1. cubic Hf4Zr4Mo3WIr4 (P-43m), (001) plane strained biaxially by -1.5%: PET-MAD-S 1.6 (machine-learned potential) strain energy 8.215 meV atom⁻¹, ⟨σ∥⟩ (tension positive) -5.145 GPa